[HSE06] Pt3V [P63/mmc]: DOS near E_F (about ±0.2 eV) = 0.585 states/eV per atom, spin polarization near the Fermi level = 71.08 %, largest local magnetic moment (spin contribution) = 1.531 μ_B; vs experimental value: Pt3V (phase not stated): ordered moment 1 μB (for V, 1.7 K, atomically ordered)
[rSCAN] Pt2SnSe6 [C2/m] (remark: doubtful: it includes the strain energy of another functional's geometry): heat of formation = -0.45 eV/atom